Simulation summary

parallel GaSe-type InS/SnSe2 heterobilayer (InS on top) in AbC/AbbA stacking, bottom-up stacking notation, uppercase anions, strained into a commensurate 1×1 cell | rev-vdW-DF2 (remark: not checked against measurements) | electrostatic potential step (vacuum above minus below): 14.9 mV | interlayer shear mode of rigid layers: 16.2 cm-1 | interlayer breathing mode of rigid layers: 25.8 cm-1
MoBr4* dissociation into MoBr3* and Br* on Si-terminated Mo3Si(110) with 7.4 preadsorbed Cl atoms per nm², surface cell area 1.35 nm² | optB88-vdW//rev-vdW-DF2 (remark: the same calculation in rev-vdW-DF2 missed its lab check on clean surfaces' barriers; the layer rearranges into a higher form than its reference, and a lower one may exist) | activation barrier from the adsorbed reactant: 0.36 eV
amorphous Ga-Zn-O with Ga:Zn = 1:2, O atom (neighbours Ga at 1.96 Å (which has 4 O), Zn at 2.02 Å (4 O), Ga at 2.07 Å (4 O), Zn at 2.10 Å (4 O); 2.48 Å from the defect) at an O vacancy (charge +2; the missing O was bonded to 1 Ga and 3 Zn; nearest metals Ga at 2.1 Å, Zn at 2.3 Å, Zn at 2.4 Å, Zn at 2.5 Å and Zn at 3.2 Å) | r2SCAN ΔSCF (remark: not checked against measurements; a learned potential made the glass; without the cell's charged background, about 0.2 eV higher per unit of positive charge) | core-level O 1s binding-energy shift (relative to its element's mean in the defect-free film): 0.89 eV
amorphous In-Ga-Zn-O (In:Ga:Zn = 1:4:1), O atom (bonded to 3 Ga at 1.85 to 2.16 Å), defect-free quenched configuration #5 | r2SCAN (remark: such values missed their lab check; a learned potential made the glass) | quadrupole coupling C_Q of ¹⁷O: -6.03 MHz | field-gradient asymmetry η: 0.78